{"formula": "hexagonal plutonium nickel phosphide PuNiP", "sg": "P6_3/mmc", "xc": "r²SCAN", "formation energy per atom [eV/atom]": -1.13}
{"formula": "FeCo5Al4", "sg": "P4/mmm", "xc": "r²SCAN", "formation energy per atom [eV/atom]": -0.46}
{"formula": "trigonal rubidium sodium gallium fluoride Rb3Na2GaF9", "sg": "P-3m1", "xc": "r²SCAN", "formation energy per atom [eV/atom]": -2.83}
{"formula": "trigonal lead nickel chromium oxide PbNiCr2O8", "sg": "P-3m1", "xc": "r2SCAN+U", "formation energy per atom [eV/atom]": -1.59}
{"formula": "orthorhombic Rb2HgHCl5", "sg": "Cmc2_1", "xc": "r2SCAN+rVV10", "formation energy per atom [eV/atom]": -1.46}
{"formula": "tetragonal calcium cobalt rhodium boride CaCoRhB2", "sg": "I-4m2", "xc": "r²SCAN", "formation energy per atom [eV/atom]": -0.45}
{"formula": "trigonal lanthanum palladium antimonide La2Pd12Sb7", "sg": "P-3", "xc": "r²SCAN", "formation energy per atom [eV/atom]": -0.69}
{"formula": "YRu2Zn2C", "sg": "P4/mmm", "xc": "r²SCAN", "formation energy per atom [eV/atom]": -0.33}
{"formula": "tetragonal La5Si3O", "sg": "I4/mcm", "xc": "r²SCAN", "formation energy per atom [eV/atom]": -1.26}
{"formula": "hexagonal calcium vanadium oxide Ca5V3O13", "sg": "P6_3/m", "xc": "r²SCAN", "formation energy per atom [eV/atom]": -3.02}
{"formula": "tetragonal Ti-W-Rh compound Ti5WRh4", "sg": "P4/mmm", "xc": "r²SCAN", "formation energy per atom [eV/atom]": -0.67}
{"formula": "monoclinic rubidium holmium protactinium selenide Rb2Ho2PaSe6", "sg": "C2/m", "xc": "r2SCAN+rVV10", "formation energy per atom [eV/atom]": -1.93}
{"formula": "tetragonal magnesium tungsten oxide MgW4O12", "sg": "P-42m", "xc": "r2SCAN+U", "formation energy per atom [eV/atom]": -2.20}
{"formula": "tetragonal LaY2Ni2B2N3", "sg": "I4/mmm", "xc": "r²SCAN", "formation energy per atom [eV/atom]": -1.23}
{"formula": "orthorhombic Ca-Rh-Zn compound CaRhZn", "sg": "Imma", "xc": "r²SCAN", "formation energy per atom [eV/atom]": -0.51}
{"formula": "triclinic C11H10F2O2", "sg": "P-1", "xc": "r2SCAN+rVV10", "formation energy per atom [eV/atom]": -0.38}